{"compound": "reaction MoBr4(g) + CH3OH(g) → Mo(s) + CO(g) + 4 HBr(g)", "method": "RPBE//rev-vdW-DF2", "remark": "this method missed its lab check, putting depositions too far uphill", "ZPE-uncorrected reaction energy (electronic energies only) [eV]": 2.47, "reaction free energy at 200 °C with each gas at 1 bar [eV]": 0.20, "reaction free energy at 300 °C with each gas at 1 bar [eV]": -0.17, "reaction free energy at 400 °C with each gas at 1 bar [eV]": -0.54}
{"compound": "reaction Ru(dmpd)2(g) + 3 CH3CH(CH3)OH(g) → Ru(s) + 3 CH3C(CH3)O(g) + 7 C2H4(g)", "system": "dmpd: 2,4-dimethylpentadienyl", "method": "rev-vdW-DF2", "remark": "this method missed its lab check, putting depositions too far uphill", "ZPE-uncorrected reaction energy (electronic energies only) [eV]": 4.65, "reaction free energy at 200 °C with each gas at 1 bar [eV]": -1.08, "reaction free energy at 300 °C with each gas at 1 bar [eV]": -2.14, "reaction free energy at 400 °C with each gas at 1 bar [eV]": -3.19}
{"compound": "reaction 3/4 [AlH(CH3)2]2(g) + 1/2 [RhCl3]2(g) → Rh(s) + 3/2 Al(CH3)Cl2(g) + 3/2 CH4(g)", "method": "RPBE//rev-vdW-DF2", "remark": "this method missed its lab check, putting depositions too far uphill", "ZPE-uncorrected reaction energy (electronic energies only) [eV]": -5.43, "reaction free energy at 200 °C with each gas at 1 bar [eV]": -6.38, "reaction free energy at 300 °C with each gas at 1 bar [eV]": -6.58, "reaction free energy at 400 °C with each gas at 1 bar [eV]": -6.78}
{"compound": "reaction of MoO2Cl2(g) with 2 SiCl4(g) and 7 H2(g) to give MoSi2(s), 10 HCl(g) and 2 H2O(g)", "method": "RPBE//rev-vdW-DF2", "remark": "this method missed its lab check, putting depositions too far uphill", "ZPE-uncorrected reaction energy (electronic energies only) [eV]": 4.85, "reaction free energy at 200 °C with each gas at 1 bar [eV]": 3.53, "reaction free energy at 300 °C with each gas at 1 bar [eV]": 3.17, "reaction free energy at 400 °C with each gas at 1 bar [eV]": 2.83}
{"compound": "reaction Ir(EtCp)(CO)2(g) → Ir(s) + 19/20 cyclo[C(CHCH3)CHCHCHCH](g) + 2 CO(g) + 7/20 CH4(g)", "method": "optB88-vdW//rev-vdW-DF2", "remark": "this method missed its lab check, putting depositions too far uphill", "ZPE-uncorrected reaction energy (electronic energies only) [eV]": 1.87, "reaction free energy at 200 °C with each gas at 1 bar [eV]": 0.02, "reaction free energy at 300 °C with each gas at 1 bar [eV]": -0.32, "reaction free energy at 400 °C with each gas at 1 bar [eV]": -0.66}
{"compound": "reaction Ni(tmeda)Cl2(g) + 5/4 Si2H6(g) → NiSi2(s) + tmeda(g) + 1/2 SiCl4(g) + 15/4 H2(g)", "system": "tmeda: tetramethylethylenediamine", "method": "RPBE//rev-vdW-DF2", "remark": "this method missed its lab check, putting depositions too far uphill", "ZPE-uncorrected reaction energy (electronic energies only) [eV]": -2.16, "reaction free energy at 200 °C with each gas at 1 bar [eV]": -4.00, "reaction free energy at 300 °C with each gas at 1 bar [eV]": -4.33, "reaction free energy at 400 °C with each gas at 1 bar [eV]": -4.67}
{"compound": "reaction 2 Ru(acac)2(CO)2(g) + 8 H2(g) + 3 SiH4(g) → Ru2Si3(s) + 10 C2H4(g) + 4 CO(g) + 8 H2O(g)", "system": "acac: acetylacetonate", "method": "rev-vdW-DF2", "remark": "this method missed its lab check, putting depositions too far uphill", "ZPE-uncorrected reaction energy (electronic energies only) [eV]": 2.13, "reaction free energy at 200 °C with each gas at 1 bar [eV]": -4.32, "reaction free energy at 300 °C with each gas at 1 bar [eV]": -5.91, "reaction free energy at 400 °C with each gas at 1 bar [eV]": -7.45}
{"compound": "reaction 7 AlH3(N(CH3)3)(g) + TiCl4(g) → Al3Ti(s) + 4 AlH2Cl(g) + 7 N(CH3)3(g) + 13/2 H2(g)", "method": "RPBE//rev-vdW-DF2", "remark": "this method missed its lab check, putting depositions too far uphill", "ZPE-uncorrected reaction energy (electronic energies only) [eV]": 0.84, "reaction free energy at 200 °C with each gas at 1 bar [eV]": -5.68, "reaction free energy at 300 °C with each gas at 1 bar [eV]": -6.92, "reaction free energy at 400 °C with each gas at 1 bar [eV]": -8.15}
{"compound": "reaction 2 NiCp2(g) + SiH3N(CH3)2(g) → Ni2Si(s) + 4 CpH(g) + CH3NCH2(g)", "method": "RPBE//rev-vdW-DF2", "remark": "this method missed its lab check, putting depositions too far uphill", "ZPE-uncorrected reaction energy (electronic energies only) [eV]": -2.27, "reaction free energy at 200 °C with each gas at 1 bar [eV]": -3.62, "reaction free energy at 300 °C with each gas at 1 bar [eV]": -3.91, "reaction free energy at 400 °C with each gas at 1 bar [eV]": -4.19}
{"compound": "reaction Nb(N(CH3)2)5(g) + 2 SiH3CH3(g) → NbSi2(s) + 5 CH3NCH2(g) + 9/2 H2(g) + 2 CH4(g)", "method": "rev-vdW-DF2", "remark": "this method missed its lab check, putting depositions too far uphill", "ZPE-uncorrected reaction energy (electronic energies only) [eV]": 4.04, "reaction free energy at 200 °C with each gas at 1 bar [eV]": -2.39, "reaction free energy at 300 °C with each gas at 1 bar [eV]": -3.56, "reaction free energy at 400 °C with each gas at 1 bar [eV]": -4.72}
{"compound": "reaction Rh(CH2CHCH2)(CO)2(g) + AlI3(g) + 1/2 H2(g) → RhAl(s) + CH3CHCH2(g) + 2 CO(g) + 3/2 I2(g)", "method": "r2SCAN+rVV10//rev-vdW-DF2", "remark": "this method missed its lab check, putting depositions too far uphill", "ZPE-uncorrected reaction energy (electronic energies only) [eV]": 1.37, "reaction free energy at 200 °C with each gas at 1 bar [eV]": 0.12, "reaction free energy at 300 °C with each gas at 1 bar [eV]": -0.14, "reaction free energy at 400 °C with each gas at 1 bar [eV]": -0.39}
{"compound": "reaction Co(acac)2(g) + H2(g) → Co(s) + 2 CH3CCH(g) + C2H4(g) + 2 CO(g) + 2 H2O(g)", "system": "acac: acetylacetonate", "method": "r2SCAN+rVV10//rev-vdW-DF2", "remark": "this method missed its lab check, putting depositions too far uphill", "ZPE-uncorrected reaction energy (electronic energies only) [eV]": 7.00, "reaction free energy at 200 °C with each gas at 1 bar [eV]": 2.62, "reaction free energy at 300 °C with each gas at 1 bar [eV]": 1.77, "reaction free energy at 400 °C with each gas at 1 bar [eV]": 0.93}